ScCu₂GaO₄(11-20) slab (P-3m1), 7.7-Å-thick slab
functional: r²SCAN
ionisation energy: 4.3 eV

PbSnS2 (Pmc21), (110) surface, 5.9 Å film
functional: GGA-PBE
ionisation energy: 4.5 eV